{"compound": "ReAlSi", "space_group": "Fdd2, No. 43", "system": "carriers: electrons, per-atom: 0.02", "method": "DFT (r2SCAN)", "superconducting critical temperature Tc with 0.02 added electrons per atom in r2SCAN [K]": 0.0, "anisotropic Tc at a doping of 0.02 electrons per atom (r2SCAN) [K]": 0.0, "λ (r2SCAN, electron doping of 0.02 e/atom)": 0.25, "logarithmic moment ω_log of the r2SCAN Eliashberg spectral function at a doping level of 0.02 e⁻/atom [meV]": 21.2}
{"compound": "CaMgTaN3", "space_group": "Cc, No. 9", "system": "carriers: electrons, per-atom: 0.02", "method": "DFT (r2SCAN)", "superconducting critical temperature Tc with 0.02 added electrons per atom in r2SCAN [K]": 14.7, "anisotropic Tc at a doping of 0.02 electrons per atom (r2SCAN) [K]": 16.6, "λ (r2SCAN, electron doping of 0.02 e/atom)": 0.93, "logarithmic moment ω_log of the r2SCAN Eliashberg spectral function at a doping level of 0.02 e⁻/atom [meV]": 21.7}
{"compound": "DyBiO3", "space_group": "R3c, No. 161", "system": "carriers: electrons, per-atom: 0.02", "method": "DFT (r2SCAN)", "superconducting critical temperature Tc with 0.02 added electrons per atom in r2SCAN [K]": 2.5, "anisotropic Tc at a doping of 0.02 electrons per atom (r2SCAN) [K]": 2.3, "λ (r2SCAN, electron doping of 0.02 e/atom)": 0.57, "logarithmic moment ω_log of the r2SCAN Eliashberg spectral function at a doping level of 0.02 e⁻/atom [meV]": 14.0}